Calculated properties

| Crystal | Symmetry | Method | Result |
|---|---|---|---|
| orthorhombic Mg8AgAl2 | Immm | r²SCAN | occupation n_4d per Ag atom 9.9; DOS-weighted average of E − E_F over occupied Ag 4d states -5.54 eV; occupation n_3p per Al atom 3.8; DOS-weighted average of E − E_F over occupied Al 3p states -2.50 eV |
| cubic TaSeAt | F-43m | HSE | computed band gap E_g 0.3 eV |
| monoclinic Y6C2NS3 | C2/m | r²SCAN | real permittivity ε′ at 633 nm 7.3; imaginary part of the relative permittivity at 633 nm 4.9 |
| monoclinic FrRb5Zn2O5 | Cm | r²SCAN | occupation n_4p per Rb atom 6.0; occupied Rb 4p band centre relative to the VBM -10.66 eV; occupation n_3d per Zn atom 9.9; occupied Zn 3d band centre relative to the VBM -5.09 eV; occupation n_2p per O atom 5.4; occupied O 2p band centre relative to the VBM -1.18 eV |
| B2 LuZn | Pm-3m | r²SCAN | unscreened Drude plasma frequency ħω_p 5.18 eV; lowest plasmon frequency 13.67 eV; solar absorptance α_s (opaque) 45 %; visible light transmission (VLT) through a 10 nm film 26 %; ⟨ε_2^inter⟩ (800–2500 nm) 12 |
| orthorhombic BaP10 | Cmc21 | r²SCAN | mean Bader atomic volume of barium 28.8 Å³; mean Bader atomic volume of phosphorus 22.4 Å³ |
| Cu3InO6 | Cmmm | r²SCAN | m_e* 2.30 m_0 |
| orthorhombic Y2Rh3Ir2B4 | Fmmm | r²SCAN | imaginary part of the dielectric constant due to interband transitions at 0.5 eV 26; imaginary part of the dielectric constant due to interband transitions at 0.75 eV 18; imaginary part of the dielectric constant due to interband transitions at 1 eV 24; imaginary part of the dielectric constant due to interband transitions at 1.25 eV 33; imaginary part of the dielectric constant due to interband transitions at 1.5 eV 25; imaginary part of the dielectric constant due to interband transitions at 2 eV 22 |